- W2Mo2Ni in P1, +1.5% biaxial strain in the (001) plane, other dimensions held: PET-OMat-S (machine-learned potential) strain energy 10.53 meV per atom, average of the two in-plane principal stresses (tension taken as positive) 7.200 GPa